First-principles data

1. Co2Ni2CuPd3 in Pmm2: DFT-PBEsol N(E) within ~0.4 eV of E$_F$ 1.177 states/eV per atom, electron spin polarization in an energy window around E$_F$ -62.09 %, highest spin moment of any atom 1.846 Bohr magnetons
2. NbTi$_3$O$_8$ in No. 25: DFT-PBEsol N(E) within ~0.4 eV of E$_F$ 0.484 states/eV per atom
3. EuAl$_2$Ga$_2$ in No. 139: DFT-r2SCAN N(E) within ~0.4 eV of E$_F$ 0.588 states/eV per atom, electron spin polarization in an energy window around E$_F$ 51.57 %, highest spin moment of any atom 6.515 Bohr magnetons
4. Si$_6$GeC$_3$Sn$_2$ in No. 8: rSCAN (remark: doubtful) N(E) within ~0.4 eV of E$_F$ 0.092 states/eV per atom